| Crystal | Symmetry | System | Theory | Remark | Surface energy [J/m2] | observed |
|---|---|---|---|---|---|---|
| zinc-blende CdTe(110) slab | F-43m | 9.2 Å thin film | PBEsol | - | 0.27 | - |
| TiSiO<sub>4</sub>(010) slab | Cmmm | 15.6 Å thin film | MACE-MPA-0+D3(BJ) (machine-learned potential) | - | 1.21 | - |
| AlBP<sub>2</sub>(100) slab | C2/m | 17.7 Å thin film | PBEsol | - | 0.78 | - |
| titanium molybdenum carbide (TiMoC) | I-4m2 | (100) facet, 4.2 Å thin film | MACE-MPA-0 (machine-learned potential) | - | 2.15 | - |
| Ta-W compound Ta<sub>2</sub>W | P4/mmm | (110) facet, 6.9 Å thin film | r²SCAN+rVV10 | doubtful: it includes the strain energy of another functional's geometry | 3.24 | - |
| Mn-Fe-Co compound MnFeCo | Fmm2 | (100) facet, 6.8 Å thin film | PBEsol | doubtful | 2.76 | - |
| tantalum arsenide (TaAs) | I4<sub>1</sub>md | (100) facet, 6.9 Å thin film | LAK | doubtful: it includes the strain energy of another functional's geometry | 2.13 | - |
| ZrSiSe(101) slab | P4/nmm | 13.2 Å thin film | PBEsol | - | 1.57 | - |
| hafnium molybdenum phosphide (HfMoP) | P-62m | (10-10) facet, 12.0 Å thin film | PBE | - | 2.23 | - |
| lead cadmium telluride (PbCdTe<sub>2</sub>) | R-3m | (11-20) facet, 9.0 Å thin film | BLYP | doubtful: it includes the strain energy of another functional's geometry | -0.08 | - |
| Ga3Sn | Cm | (010) surface, 5.2 Å film | PBE | - | 0.37 | - |
| TiO<sub>2</sub>(B) | C2/m | (110) facet, 10.7 Å thin film | RPBE | doubtful: it includes the strain energy of another functional's geometry | 0.41 | TiO2 (rutile, P42/mnm): mean surface energy 2.2 J/m² (calorimetry) |
| Mn-Co-Pd-Ni compound MnCoPdNi | Pmm2 | (110) facet, 8.5 Å thin film | WC | doubtful: it includes the strain energy of another functional's geometry | 1.93 | - |
| niobium iridium silicide (NbIrSi) | Pnma | (100) facet, 12.8 Å thin film | MACE-MPA-0 (machine-learned potential) | - | 2.93 | - |
| CdZn2Te3 | P3m1 | (11-20) surface, 4.3 Å film | PBE+D3 | doubtful: it includes the strain energy of another functional's geometry | 0.33 | - |
| B1 KCl(110) slab | - | 15.8 Å thin film | PBE | - | 0.25 | KCl (Fm-3m): surface energy 0.11 J/m² (298 K) |